Calculated properties

## Ru(dmbd)(CO)3 adsorbed on Ru(0001) precovered with 5.0 O per nm², 1.59 nm² cell, dmbd: 2,3-dimethylbutadiene
rev-vdW-DF2 results
shortest bond from adsorbate Ru to surface Ru: 2.64 Å
shortest bond from adsorbate C to surface Ru: 2.03 Å
shortest bond from adsorbate O to surface Ru: 2.19 Å
longest Ru-C bond length within the adsorbate: 2.25 Å
longest C-C bond length within the adsorbate: 1.50 Å
C-O bond length within the adsorbate: 1.24 Å